Simulation summary

According to PET-OMat-S (machine-learned potential), beta-HGaO2 (space group Pmn21) (+2% biaxial strain in the (001) plane, other dimensions held) has an energy relative to the unstrained cell of 6.593 meV/atom and a mean in-plane stress, positive in tension of 6.052 GPa.
At the EAM (force field) level, Ni3Co3Fe2 (space group P4mm) (+3% biaxial strain in the (001) plane, other dimensions held) shows an energy relative to the unstrained cell of 19.35 meV/atom and a mean in-plane stress, positive in tension of 8.448 GPa.